DFT results

crystal & space group & case & theory & remark & calculated band gap E$_{g}$ [eV] \\
\hline
B$_{3}$P$_{2}$N & Cmcm & - & r2SCAN50 & doubtful: the cells may differ in a second way, such as a distortion that only some of them made, so their differences needn't come from the stated change & 2.13 \\
Cs2Na2SeTe & P4mm & - & PBEsol+SOC & - & 1.77 \\
CaAl$_{4}$As$_{4}$Se & R3m & - & LDA & - & 1.13 \\
CaYAgS$_{3}$ & C2/m & - & HSE06 & - & 1.61 \\
ordered CaMg$_{1.5}$Zn$_{0.5}$ & R$\bar{3}$m & - & r2SCAN+D4 & - & 0.00 \\
Ga4N2PAs & Pmm2 & - & HSE06 & - & 0.00 \\
Rb2BaCd2O4 & C2/m & - & HSE06 & - & 2.68 \\
Mn$_{3}$ReGa$_{4}$Si$_{4}$ & I4mm & - & HSE06 & - & 1.65 \\
HfSb2 & I4/mcm & - & HSE06 & - & 0.00 \\
CaPdTe & F-43m & - & HSE06 & - & 0.78 \\
BaCdPH & P63mc & on the lattice of BaCaPH & TASK & - & 1.50 \\
ordered RbAuSe$_{0.5}$S$_{0.5}$ & Amm2 & - & r2SCAN50 & - & 5.21 \\